Calculated properties

* La2CoCuC (space group P4/mmm, No. 123): WC density of states within about 0.4 eV of the Fermi level 0.632 states/eV per atom